Computed values

| Formula | Symmetry | Case | Method | ⟨d(C–Al)⟩ over 2 Al neighbors of the defect C [Å] |
|---|---|---|---|---|
| alpha-Al2O3 | R-3c | C on O's site next to Hf on Al's site, charge -1, C1 symmetry | HSE06 at r2SCAN's lattice | 1.861 |